Simulation summary

At the RPBE level, interstitial O at the asymmetric 70° grain boundary (10 -6 -4 1)/(8 -6 -2 -9) in hcp Ru (site ranked 130 of 137 from the most stable by a learned potential, 0.99 solute atoms per nm²) (remark: not checked against measurements) shows a segregation energy relative to the most stable bulk Ru site (negative = bound) of -0.12 eV.